crystal  case  theory  remark  minimum F–Ni separation [Å]  expansion normal to the boundary relative to the clean boundary [Å]
interstitial F at the (101) twin boundary in MnP-type NiSi  0.99 solute atoms per nm²  r2SCAN  a lower structure may exist  2.28  0.09